| Compound | Case | Functional | Remark | Ionisation energy change ΔIE from the bare film (bulk band-edge reference, two-face average) [eV] |
|---|---|---|---|---|
| isolated slab with 8 metal-atom layers built from bulk P21/c ZrO2 in the (-101) orientation | surface loading of 1 HCl for every 35 Å² of each face | one-shot HSE06 on r2SCAN+rVV10 orbitals and geometries | not checked against measurements; sensitive to the arrangement of H | 1.47 |
| free-standing (100) slab of antipolar orthorhombic (Pbca) HfO2 with 6 cation layers | indexing cell 10.0 Å × 5.2 Å × 5.0 Å, H2O uptake of 3 per 26 Å² per side | one-shot HSE06 on r2SCAN+rVV10 orbitals and geometries | not checked against measurements; some molecules are loosely bound and turn easily; sensitive to the arrangement of H | -0.09 |
| (10-10) slab in vacuum with 6 cation layers cleaved from bulk wurtzite GaN (space group P6_3mc) | 2×1 slab model with a 33 Å² cross section, 1 H2O added to each of its two faces | one-shot HSE06 on r2SCAN+rVV10 orbitals and geometries | not checked against measurements; sensitive to the arrangement of H | -1.53 |
| unsupported (110) slab of rutile GeO2 (space group P42/mnm) containing 4 cation layers | 2×1 slab model with a 36 Å² cross section, 5 H2O added to each of its two faces | one-shot HSE06 on r2SCAN+rVV10 orbitals and geometries | not checked against measurements; some molecules are loosely bound and turn easily; sensitive to the arrangement of H | -3.00 |
| free-standing (01-11) film of 6 cation layers cut from hexagonal (P-3m1) La2O3 | orientation referred to a 3.9 Å × 3.9 Å × 6.1 Å cell, 2×1 periodic cell, after adsorption of 1 NH3 per 55 Å² on each face | one-shot HSE06 on r2SCAN+rVV10 orbitals and geometries | not checked against measurements; sensitive to the arrangement of H | -0.08 |
| free-standing brookite TiO2(100) slab with 6 cation layers | indexing cell 9.2 Å × 5.4 Å × 5.1 Å, H2O uptake of 4 per 28 Å² per side | one-shot HSE06 on r2SCAN+rVV10 orbitals and geometries | not checked against measurements; some molecules are loosely bound and turn easily; sensitive to the arrangement of H | -1.39 |
| a free-standing (101) film of 6 cation layers cut from rutile (P42/mnm) SnO2 | with 1 NH3 taken up on each face per 27 Å² cell | one-shot HSE06 on r2SCAN+rVV10 orbitals and geometries | not checked against measurements; sensitive to the arrangement of H | -2.47 |
| unsupported 5-cation-layer Hf0.5Zr0.5O2 (111) slab cleaved from the centrosymmetric orthorhombic Pbcn phase | 4.9 x 5.7 x 5.2 Å reference cell for hkl, interleaved Hf and Zr planes, top and bottom surfaces each with 2 H2O adsorbed per 48 Å² cell | one-shot HSE06 on r2SCAN+rVV10 orbitals and geometries | not checked against measurements; sensitive to the arrangement of H | 0.00 |
| a free-standing (11-20) film of 10 cation layers cut from wurtzite (P63mc) AlN | with 1 HCl taken up on each face per 27 Å² cell | one-shot HSE06 on r2SCAN+rVV10 orbitals and geometries | not checked against measurements; sensitive to the arrangement of H | 1.49 |
| β-Ga2O3 film (C2/m phase, (001) orientation, free-standing, 6 cation layers) | orientation referred to a 12.2 Å × 3.0 Å × 5.8 Å cell, 2×1 periodic cell, after adsorption of 1 H2O per 37 Å² on each face | one-shot HSE06 on r2SCAN+rVV10 orbitals and geometries | not checked against measurements; sensitive to the arrangement of H | -2.55 |
| free-standing α-Al2O3(11-20) thin film (corundum, R-3c, 6 cation layers) | indexing cell 4.8 Å × 4.8 Å × 13.0 Å, NH3 uptake of 1 per 36 Å² per side | one-shot HSE06 on r2SCAN+rVV10 orbitals and geometries | not checked against measurements; sensitive to the arrangement of H | -2.13 |